Calculations on ZnTe (F-43m) with Cl replacing 3.12% of the Te atoms (5.6×10²⁰ cm⁻³) (regular array of uncharged dopant atoms, r2SCAN+rVV10-optimized cell of the undoped host, spin-orbit effects omitted) with TASK on r²SCAN geometries (remark: the same calculation in HSE06 missed its lab check) yield an optical effective mass of the conduction electrons of 0.297 m0 and a bare plasma energy of 1.61 eV. Calculations on hexagonal ZnO (P63mc) with As substituting for 6.25% of the Zn atoms (2.6×10²¹ cm⁻³) (neutral dopant array, unrelaxed cell (undoped r2SCAN lattice), site symmetry m, SOC off) with DFT (r2SCAN) (remark: the same calculation in HSE06 missed its lab check; the mass is rough, as the band is strongly mixed) yield an optical effective mass of the conduction electrons of 0.685 m0 and a bare plasma energy of 2.31 eV.